Calculations on the band of the Hf-O stretch of OH bonded to Hf (one mode per cell) at the reacting site after the step O-Hf(C5H5)(NMe2)(OH)* + H2O → O-Hf(C5H5)(OH)2* + HNMe2 (earlier: HfCp(NMe2)3 binds at O-H and loses NMe2 as HNMe2, then H2O replaces the grafted group's NMe2 with OH, releasing HNMe2) on (101) surface of α-cristobalite SiO2 with 4.9 Q³ silanols/nm² (cell area 1.6 nm²) with DFT (PBEsol) (remark: not checked against measurements; the product may have lower forms; less sure, as it couples to atoms that were held) yield a per-cell infrared absorption intensity for light polarized normal to the surface of 3.1 km/mol.